Calculated properties

According to binary-encounter-Bethe (BEB) theory on G0W0 levels//ωB97X-D3(BJ), gaseous EtNH2 (name: ethylamine) (remark: not checked against measurements) has a Maxwellian electron-impact ionization rate coefficient at Te = 2 eV of 1.7e-16 m³/s, a Maxwellian electron-impact ionization rate coefficient at Te = 3 eV of 1.5e-15 m³/s, a Maxwellian electron-impact ionization rate coefficient at Te = 5 eV of 1e-14 m³/s and a Maxwellian electron-impact ionization rate coefficient at Te = 10 eV of 5.7e-14 m³/s. At the r2SCAN molecular dynamics level, the recoil ejection of F from the surface of TiN(100) after 2.8 per nm² N-to-3 F replacements on the bare surface (single trajectory, F bonded to 4 Ti atoms of the slab and 2.13 Å lower than the highest atom, given 7.93 eV of kinetic energy along the outward normal, 0.71 nm² supercell, T = 0 K) (remark: the fragment may still share charge with the slab where its flight was stopped) shows a potential energy gained by the system at time 6.05 fs of 0.33 eV, a potential energy gained by the system at time 12.34 fs of 1.18 eV, a potential energy gained by the system at time 17.98 fs of 2.11 eV, a potential energy gained by the system at time 25.53 fs of 3.15 eV, a potential energy gained by the system at time 34.14 fs of 4.08 eV and a potential energy gained by the system at time 43.79 fs of 4.80 eV. At the DFT (r2SCAN) level, cleavage fracture on a (0001) plane decorated with Co_Ru substitutional defects in elemental ruthenium (Ru) (P6_3/mmc) (cobalt sheet of 15.79 atoms per nm², i.e. 1 per primitive 1×1 cell, uncharged cell, split between atomic planes separated by 2.13 Å, surface then relaxed with the cobalt on it) shows a net Bader charge of cobalt of 0.08 e, a d_min(Co-Ru) of 2.522 angstrom, a Co height above the topmost host atom of 1.98 angstrom and an atomic magnetic moment of cobalt of 2.03 Bohr magnetons. At the LDA on r2SCAN+rVV10 geometries level, a free-standing (010) film of 6 cation layers cut from polar orthorhombic (Pca21) ZrO2 (polar axis c, with 2 HCl taken up on each face per 27 Å² cell) (remark: not checked against measurements; the bare film is only metastable) shows a reaction energy per HCl taken up by the bare film (negative if exothermic) of -2.096 eV. At the optB86b-vdW level, an AbA–BcB–CaC–BcB–CaC–AbA-stacked 6-layer WSe2 slab (sites labeled bottom to top, uppercase for anions and lowercase for cations) (remark: not checked against measurements; sensitive to the choice of valence shells) shows an interlayer binding energy Eb per interface of 24.85 meV/Å^2. According to r2SCAN with semicore states, a Zn atom (bonded to 4 O at 1.92 to 2.04 Å) in amorphous In-Ga-Zn oxide (In:Ga:Zn = 1:3:6) (defect-free, quenched sample 6) (remark: such values missed their lab check; a learned potential made the glass) has a ⁶⁷Zn quadrupolar coupling constant C_Q of 29.2 MHz. At the r2SCAN+rVV10 level, a C atom (bonded to H and 2 C; one of 4 alike) of intact adsorbed benzotriazole on bare Ge(100), with buckled dimers (p(2×2)) (coverage 0.78 per nm²) shows a r(C-H) of 1.08 angstrom, a shortest C–C bond length of 1.38 angstrom, a max. C-C bond distance of 1.40 angstrom and a height above the topmost non-hydrogen atom of the adsorbate-free surface of 2.8 angstrom. According to LAK + Landauer transport, molybdenum at a Σ3 (112)[1-10] symmetrical tilt grain boundary in face-centered cubic iridium (substitutional at Ir site, 5.52 solute atoms/nm²) (remark: the same calculation in r2SCAN missed its lab check on pure metals' clean boundaries; the solute hardly binds there; the solute's site lies off the boundary plane; may not be converged) has a RA_doped − RA_clean of 0.233 fΩ m², an area-normalized resistance of 0.836 fΩ m², an average probability of electron reflection of 62.2 % and a Landauer conductance per unit area of 0.7438 ×10¹⁵ S/m². At the DD-PBE0 on HSE06 geometries level, a C–Zr defect pair (C_N–Zr_Al) in 2H-aluminium nitride (charge +1, spin 1/2, about C3v symmetry, nucleus: Al with 3 N at 1.87 to 1.89 Å and 1 C at 1.97 Å, 1.97 Å from the atom with the most spin, mean of 3 alike) (remark: the isotropic part lacks core polarization) shows a ²⁷Al isotropic hyperfine coupling constant of -23.0 MHz and a b(²⁷Al) = (A∥ − A_iso)/2 of 1.79 MHz. According to DFT (r2SCAN), migration of the Zr vacancy in zirconium(IV) carbide (ZrC) (Fm-3m) (matrix self-diffusion) has a relaxation volume in the lowest-energy state of 2.4 Å³ and a V_rel (saddle point) of 6.6 Å³. At the DFT (r2SCAN) level, an O atom (bonded to 3 Ga; 2.92 Å from the defect) at an O vacancy (charge 0; the missing O was bonded to 1 In and 2 Ga; nearest metals Ga at 1.6 Å, Ga at 2.1 Å, In at 2.2 Å, Ga at 3.0 Å and Ga at 3.3 Å) in non-crystalline In-Ga oxide of metal composition In:Ga = 1:5 (remark: such values missed their lab check; a learned potential made the glass) shows an electric quadrupole coupling constant C_Q of the O-17 nucleus of 4.80 MHz and a quadrupolar asymmetry of 0.34. At the r2SCAN+rVV10 level, one triplet O2 molecule in amorphous Si40O70 (SiOₓ, x = 1.75) (at one cell's bottleneck, in a ring of 8 Si and 8 O atoms, centred 2.3 Å from the nearest atom of the undisturbed glass, closest contact O to O 2.65 Å, at the transition state) (remark: the glass is a bond-switching model; the search can miss sites where the gas takes an electron or reacts) shows a harmonic wavenumber ν̃ of the highest-frequency guest mode in a rigid glass matrix of 1640 cm⁻¹, a harmonic vibrational frequency of the guest's 2nd highest mode with the glass atoms frozen of 210 cm⁻¹, a 3rd highest harmonic vibrational wavenumber of the guest in the rigid glass of 190 cm⁻¹, a rigid-host harmonic frequency ω of guest mode 4 (in descending order of frequency) of 140 cm⁻¹ and a rigid-host harmonic frequency ω of guest mode 5 (in descending order of frequency) of 80 cm⁻¹. According to DFT (r2SCAN), Sn located at the Σ5 (001) twist grain boundary of fcc Rh (Rh substitutional site, 1.1 Å off the boundary plane, 1 solute/0.72 nm²) (remark: this method missed its lab check) has a segregation energy from substitutional solution in bulk rhodium (negative when the solute is bound) of -0.42 eV. According to PBEsol ΔSCF on r2SCAN+rVV10 geometries, a Cl atom (bonded to Si, and to W of the surface; one of 2 alike) of intact adsorbed Si(nPr)Cl3 on adsorbate-free W(110) (surface concentration Γ = 0.88 nm⁻²) (remark: not checked against measurements; at best metastable, as a reacted form is lower) has a core-level Cl 2p3/2 binding-energy shift (relative to Cl bonded to Si in gaseous Si(nPr)Cl3, after adding the adsorbate-free surface's work function) of -0.81 eV. According to ωB97M-V/SMD//B3LYP-D4, the third transition state in the aqueous cleavage of the Ge-O bond of GeF3-OSi(OH)3 (a cluster model of a silicate of Ge) by acid hydrolysis with H3O⁺ (3 further explicit waters, etchant at 1 mol/L, associative path; at this point: H transfer) has a bond order (Wiberg) of the Ge–O linkage to the departing fragment of 0.46, an IAO charge on the central Ge atom of 1.85 e and a partial charge on the leaving oxygen from intrinsic atomic orbital analysis of -0.88 e. At the optB88-vdW//rev-vdW-DF2 level, the reaction Cu(P(CH3)3)(acac)* → Cu(acac)* + P(CH3)3* on Al/Cu-terminated η2-CuAl(001) (axes b < c < a) (acac: acetylacetonate) (remark: this method puts whole depositions too far uphill) shows a reaction energy at infinite separation of the adsorbed species of -0.40 eV. At the r2SCAN+rVV10 level, the reaction Nb-O + HF → Nb-F + H-O of one molecule with one Nb-O bond in amorphous Nb2O5 network (for one 1.9 Å Nb–O linkage taken as typical, its target Nb having 6 bonds to O and its leaving O bridging 3 Nb at 106° and 131° to the linkage, with the molecule at the site before reaction) (remark: a learned potential made the glass; other bonds change too) shows a partial charge of the attacked niobium from Bader analysis of 2.82 e, a QTAIM charge of the leaving O atom of -1.24 e, a Bader charge q of the F from the incoming molecule of -0.80 e and a transferred-H Bader charge of 0.76 e. At the LAK on r2SCAN geometries level, an O atom (bonded to 2 Ga and 1 Zn; 3.59 Å from the defect) at an O vacancy (charge +2; the missing O was bonded to 1 Ga and 3 Zn; nearest metals Ga at 2.2 Å, Zn at 2.7 Å, Zn at 2.8 Å, Zn at 2.8 Å and Zn at 3.1 Å) in non-crystalline Ga-Zn oxide of metal composition Ga:Zn = 1:1 (remark: such values missed their lab check; a learned potential made the glass; includes a lasting rearrangement of the glass) shows an electric quadrupole coupling constant C_Q of the O-17 nucleus of 4.96 MHz. At the ωB97X-D3(BJ) level, the gas-phase ligand exchange Sc(Me-amd)3 + AlH3 → ScH(Me-amd)2 + AlH2(Me-amd) (Me-amd: N,N'-dimethylacetamidinate) shows a Sc–N bond distance (reacting bond, first reactant) of 2.18 angstrom, a BO_Mayer(Sc–N) of the reacting bond in reactant 1 of 0.99, a Hirshfeld atomic charge on scandium in reactant 1 of 0.50 e, a d(Al–H) of the reacting bond in the second reactant of 1.59 angstrom, a Mayer bond order of the reacting Al-H bond in the second reactant of 0.95 and a Hirshfeld charge of the aluminum atom in the second reactant of 0.49 e. According to r2SCAN+rVV10, initially bare GaN(10-10), after adsorbing 2.0 H per nm² (0.99 nm² cell) has a mean QTAIM (Bader) atomic charge in the starting surface, surface N subsequently bonded to 1 added H of -1.59 e, a mean net atomic charge (Bader) after modification, surface N with 1 added H neighbors of -1.48 e, an average initial length of the N–Ga back bonds left unbroken by the modification, for surface N atoms that bond to 1 added H of 1.858 angstrom and a mean bond distance from surface N carrying 1 added H to its back-bonded Ga neighbors, intact bonds, after modification of 1.949 angstrom. According to DD-r2SCAN, C on O's site next to a vacancy of O in monoclinic HfO2 (P21/c) (on the O site with 4 Hf neighbours at a mean 2.20 Å and the O site with 3 Hf neighbours at a mean 2.08 Å, net spin 1 μB at charge -1 and 0 μB at charge -2, in a metastable form at charge -2) (remark: such values missed their lab check) has an Eem for electron capture at q = -1 (vertical, if radiative) of 0.15 eV and a vertical excitation energy from the defect level to the CBM, initial charge state -2 of 2.09 eV. At the HSE06-D3(BJ)//r2SCAN+rVV10 level, the reaction Ta(NMe2)5 → Ta(NMe2)4* + NMe2* (dissociative adsorption) on uncovered (10-10) face of ZnO in the wurtzite structure (1.34 nm² surface cell) (remark: not checked against measurements) shows an energy of adsorption before reaction, with negative values for bound states of -2.40 eV and an energy of the product relative to the separated reactants of -3.01 eV. At the r2SCAN+rVV10 level, the etch step (*O)3SiF + HF(g) + NH3(g) → (*O)2SiF2 + *OH + NH3(g) (HF breaking the Si-O back bond, with NH3 as the proton's relay) on α-cristobalite SiO2(101) with 4.9 Q3 silanols per nm² (1.63 nm² surface cell) (remark: not checked against measurements) shows a reaction energy from the separated reactants to the separated products of 0.05 eV, a reaction energy from the separated reactants to the separated products, at the best site found of -0.47 eV and a ΔE_rxn (separated reactants → adsorbed products, before desorption) of -0.61 eV. According to LAK on r2SCAN geometries, a Zn atom (neighbours O at 1.91, 1.94, 1.98 and 2.00 Å; nearest metal Zn at 2.87 Å; 5.08 Å from the defect) at an O vacancy with one H 2.0 Å away (charge 0; as H on metal; the missing O was bonded to 4 Zn; the metals nearest to the vacant site are Zn at 1.9 Å, Zn at 1.9 Å, Zn at 2.3 Å, Zn at 2.4 Å and Zn at 3.4 Å) in amorphous In-Zn oxide (In:Zn = 1:5) (remark: not checked against measurements; a learned potential made the glass; it may ionize in a larger cell; the isotropic part lacks core polarization; this form is never the stable one in HSE06) has a ⁶⁷Zn isotropic hyperfine parameter A_iso of 19.5 MHz, a ⁶⁷Zn hyperfine coupling Axx (smallest-magnitude principal value) of 17.9 MHz, a ⁶⁷Zn hyperfine tensor eigenvalue of second-largest magnitude of 18.5 MHz and a ⁶⁷Zn hyperfine coupling Azz (largest-magnitude principal value) of 22.0 MHz. According to r2SCAN molecular dynamics, one impact of a neutral 15 eV Ar atom on Si(100)-(2×1), with one F on each dimer atom (incident along the normal, aimed at a point 0.1 Å from the middle of the widest gap between the top atoms, on a line that passes 1.89 Å from Si 1.2 Å below the top and 0.15 Å from Si 2.5 Å below the top, slab at 0 K, depths below the host's highest atom, negative above it) (remark: one trajectory, not a mean) has an E_kin,proj(t = 1.3 fs) of 15.03 eV, an E_kin,proj(t = 8.9 fs) of 15.02 eV, an E_kin,proj(t = 16.6 fs) of 14.95 eV, an E_kin,proj(t = 24.2 fs) of 14.86 eV, an E_kin,proj(t = 31.9 fs) of 14.37 eV and an E_kin,proj(t = 39.9 fs) of 12.26 eV. According to r2SCAN with semicore states, an O atom (bonded to 4 Zn at 1.85 to 2.06 Å) in non-crystalline Ga-Zn oxide of metal composition Ga:Zn = 1:5 (sample 3, generated by quenching, no defect introduced) (remark: such values missed their lab check; a learned potential made the glass) has an electric quadrupole coupling constant C_Q of the O-17 nucleus of 1.93 MHz. According to rev-vdW-DF2 with HSE06 band edges, Ti on Zn's site in MgZn7Se8 (F-43m) (an ordered alloy, on the 4b site with 4 Se neighbours at a mean 2.47 Å, with the pure elements as reservoirs) (remark: not checked against measurements) has a formation energy (EF = Eg/2) of 0.15 eV and a defect charge state q (EF at midgap) of 1 e. At the DFT (r2SCAN) level, a S–H defect pair (S_C–H_i) in 4H-carborundum (at a cubic (k) C lattice site, total spin moment 0 μB in the +3 charge state and 1 μB in the +2 charge state) (remark: a lower electronic state was found; it has rearranged away from the named sites; one charge is never the lowest (negative U); the pair isn't bound at some charges; one vibration describes it poorly; from an extrapolated curve; such values missed their lab check) shows a HR factor, q = +2, starting at the q = +3 geometry of 15. According to DFT (r2SCAN), a Cr interstitial defect (Cr_i) in ordered ZnSe0.25S0.75 (P-43m) (ordered alloy) (remark: a lower state may be missing) has a Cr site-projected magnetic moment inside the PAW augmentation sphere, defect charge +1 of 3.64 Bohr magnetons and a Cr site-projected magnetic moment inside the PAW augmentation sphere, defect charge 0 of 3.36 Bohr magnetons. At the B3LYP-D4/C-PCM level, the fifth transition state in the aqueous cleavage of the Si-N bond of Si(NH2)2F-N(SiH3)2 (a cluster model of silicon nitride) by H3PO4 with H3O⁺ (3 further explicit waters, etchant at 1 mol/L, its parts already together, associative path; at this point: 2 H transfers) shows a Si–N(leaving group) distance of 1.862 angstrom and a magnitude of the imaginary vibrational frequency of 388 cm⁻¹. At the r2SCAN molecular dynamics level, a recoiling O atom in Si2N2O (sinoite structure, axes c < b < a, bonded to 2 Si, 200-atom cell at 0 K, kicked along [-0.18 0.26 1], 61° from pointing at a bonded neighbour, on a line that passes 1.3 Å from the N atom 2.5 Å ahead, one trajectory after a recoil of 18.8 eV) shows a t(E_pot,max) of 41.6 fs, a PKA displacement magnitude Δr at maximum E_pot of 3.26 angstrom, a closest approach between any two nitrogen atoms in the cell of 2.44 angstrom, a minimum N–O pair separation r_min attained in the simulation box of 1.87 angstrom, a minimum N–Si pair separation r_min attained in the simulation box of 1.52 angstrom and a closest approach between any two oxygen atoms in the cell of 1.86 angstrom. According to HISS, a F–vacancy defect pair (F_O–V_Ga) in β-gallia (C2/m) (Ga site with 4 O neighbours at a mean 1.84 Å and O site with 3 Ga neighbours at a mean 1.91 Å, magnetic moment 3 μ_B at q = +1 and 2 μ_B at q = 0, metastable configuration at q = 0) (remark: the spin is unsure; this method missed its lab check) has a donor level (+/0) above Ev of 1.74 eV and a donor level (+/0) below Ec of 3.65 eV.